Simulation summary

## InP (dopant: Mg, doping density: 10^15.5/cm³, growth: 600 °C at anion share 0.7)
HSE (33% exact exchange) defect and phase energies in mass action results
log10 of the solubility per cm³: 17.96
supersaturation: -0.608 eV